DFT results

## zinc-blende InAs, bromine substituting for arsenic, charge +2, defect conc. 1E20 cm-3, w/o free-carrier scattering
r2SCAN + T-matrix and Boltzmann transport results
remark: this method missed its lab check on dopants that give free carriers; the defect's scattering is probably a little low; the host's gap nearly or wholly closes in this functional
mean phonon-defect scattering rate from the force-constant change alone (0.5 THz): 0.17 ns⁻¹
mean phonon-defect scattering rate from the force-constant change alone (1 THz): 6.6 ns⁻¹
mean phonon-defect scattering rate from the force-constant change alone (1.5 THz): 39 ns⁻¹
mean phonon-defect scattering rate from the force-constant change alone (2 THz): 32 ns⁻¹